compound, space group, method, remark, result
CaTlO6I, No. 149, AK13, -, mean clamped-ion dielectric constant 3.455; polarization-averaged long-wavelength refractive index 1.859
CoNi3Ag2, No. 10, HSE06 hybrid DFT, doubtful: the cell isn't fully relaxed, average DOS within approximately ±0.2 eV of the Fermi level 0.289 states/eV per atom; spin polarization near EF -23.06 %; largest on-site spin moment 2.016 Bohr magnetons
LuScAu2O6, No. 10, PET-MAD-S 1.6 (machine-learned potential), -, mean atomic volume 13.5 Å^3/atom
Pd2Cu3In, No. 189, HSE06 hybrid DFT, -, average DOS within approximately ±0.2 eV of the Fermi level 0.279 states/eV per atom